{"compound": "SrHf(PO4)2", "space_group": "C2/c", "method": "r²SCAN", "strontium electric field gradient (Vzz) [×10²¹ V/m²]": -3.19, "strontium electric field gradient (EFG) asymmetry parameter": 0.73, "magnitude of the Sr quadrupole coupling constant [MHz]": 23.5, "highest nuclear quadrupole resonance frequency of strontium [MHz]": 3.75, "hafnium electric field gradient (Vzz) [×10²¹ V/m²]": -20.0, "hafnium electric field gradient (EFG) asymmetry parameter": 0.39}
{"compound": "KBaScF6", "space_group": "P-31c, No. 163", "method": "r²SCAN shifted to the HSE06 gap", "photon energy at which the direct absorption coefficient reaches 1 μm⁻¹ [eV]": 9.18, "computed absorption onset relative to the band gap [eV]": 0.37, "photon energy at which the direct absorption coefficient reaches 10 μm⁻¹ [eV]": 9.29, "direct absorption coefficient at 589 nm [per μm]": 0.00, "theoretical maximum power conversion efficiency of a 0.5 μm thick solar cell from direct absorption [%]": 0.0}